{"formula": "disordered RuO2 layer on Ru(0001), with 3.8 OH per nm² (a model of ruthenium's native oxide)", "case": "reaction hexyne → C6H10* (in which the surface's O-H bond parts; hexyne = 3-hexyne), 1.57 nm² cell", "xc": "r2SCAN+rVV10", "remark": "one patch of a glass that a learned potential made; the saddle covers only part of the step", "C-O distance at the transition state (a bond that the reaction forms, shorter of two) [Å]": 2.04, "C-O distance at the transition state (a bond that the reaction forms, longer of two) [Å]": 2.36, "dTS(O–H) of the bond cleaved in the reaction [Å]": 0.97, "lower limit on the imaginary-mode wavenumber at the TS [cm-1]": 242, "zero-point vibrational energy (ZPVE) correction to the transition-state energy vs separated reactants [eV]": 0.03}
{"formula": "bare noncrystalline Al2O3", "case": "reaction Ru(tmm)(CO)3 → RuC7H6O3* (in which its C bonds to the surface's O; Ru(tmm)(CO)3 = tricarbonyl(trimethylenemethane)ruthenium), slab cell with a surface area of 1.11 nm²", "xc": "r2SCAN+rVV10", "remark": "one patch of a glass that a learned potential made", "dTS(C–O) of the bond formed in the reaction [Å]": 1.89, "lower limit on the imaginary-mode wavenumber at the TS [cm-1]": 95}
{"formula": "hydroxylated wz-ZnO(0001) slab with a bridging OH surface density of 5.6 nm⁻²", "case": "reaction Mo(CO)6 → MoC6O6* (in which the surface's O-H bond parts), slab cell with a surface area of 1.08 nm²", "xc": "r2SCAN+rVV10", "remark": "the polar slab has an unscreened field", "dTS(C–O) of the bond formed in the reaction [Å]": 1.87, "dTS(O–H) of the bond cleaved in the reaction [Å]": 0.98, "lower limit on the imaginary-mode wavenumber at the TS [cm-1]": 103, "zero-point vibrational energy (ZPVE) correction to the transition-state energy vs separated reactants [eV]": 0.02}
{"formula": "amorphous TiO2 with 4.1 OH per nm²", "case": "reaction Ru(acac)2(CO)2 → RuC12H14O6* (in which its C bonds to the surface's O; Ru(acac)2(CO)2 = bis(acetylacetonato)dicarbonylruthenium), 1.46 nm² cell", "xc": "r2SCAN+rVV10", "remark": "one patch of a glass that a learned potential made", "dTS(C–O) of the bond formed in the reaction [Å]": 1.76, "lower limit on the imaginary-mode wavenumber at the TS [cm-1]": 310}
{"formula": "hydroxylated hexagonal La2O3(0001), with 10.0 OH per nm²", "case": "reaction Ru(dmbd)(CO)3 → RuC9H10O3* (in which the surface's O-H bond parts; Ru(dmbd)(CO)3 = tricarbonyl(2,3-dimethylbutadiene)ruthenium), 1.20 nm² cell", "xc": "r2SCAN+rVV10", "remark": "the slab has a lower form; the surface has many forms, and lower ones may exist", "dTS(C–O) of the bond formed in the reaction [Å]": 1.94, "dTS(O–H) of the bond cleaved in the reaction [Å]": 1.00, "lower limit on the imaginary-mode wavenumber at the TS [cm-1]": 209, "zero-point vibrational energy (ZPVE) correction to the transition-state energy vs separated reactants [eV]": 0.01}
{"formula": "amorphous InGaZnO4 with 6.9 OH/nm²", "case": "reaction Ru(dmbd)(CO)3 → RuC9H10O3* (in which its C bonds to the surface's O; Ru(dmbd)(CO)3 = tricarbonyl(2,3-dimethylbutadiene)ruthenium), slab cell with a surface area of 1.16 nm²", "xc": "r2SCAN+rVV10", "remark": "one patch of a glass that a learned potential made; the slab has a lower form", "dTS(C–O) of the bond formed in the reaction [Å]": 1.65, "lower limit on the imaginary-mode wavenumber at the TS [cm-1]": 114}